According to DD-RSH-CAM, As at the Bi position (AsBi) in rhombohedral dibismuth tritelluride has a r_min(As–Te), charge state q = 0 of 2.74 Å and an As displacement from the ideal lattice site, charge state 0 of 0.07 Å.